Calculated properties

At the HISS level, a Se vacancy near the interface of h-BN on monolayer WSe2 (monolayer WSe2 side of interface 2, 1.6 Å in, site with 3 W neighbours) (remark: one site in one model; one charge is only metastable; includes a wider rearrangement of the stack; not converged with the cell's size; the same calculation in HSE06 missed its lab check) shows an E(-1/-2) − Ev, 1L-WSe2 of 2.11 eV.

At the TASK level, V_O near the interface of amorphous HfO2 deposited on monolayer WSe2 (6.3 Å from interface 2 in a-HfO2, coordinated by 3 Hf) (remark: one site in one model; a metastable level in HSE06; the glass itself may hold the carrier; the same calculation in HSE06 missed its lab check) shows an E(+1/0) − Ev, 1L-WSe2 of 1.46 eV.

According to HISS, an O dangling bond backed by a single Al near the interface of amorphous Al2O3 deposited on monolayer WSe2 (at a depth of 1.2 Å in amorphous Al2O3 from interface 2) (remark: one site in one model; one charge is only metastable; the defect moves or rebonds away from this site; not converged with the cell's size; the same calculation in HSE06 missed its lab check) has an E(+1/-1) − Ev, 1L-WSe2 of -1.04 eV.